Ta$_3$In (P4/mmm) was studied in r2SCAN+rVV10, where its net moment equals 0.00 μB/atom.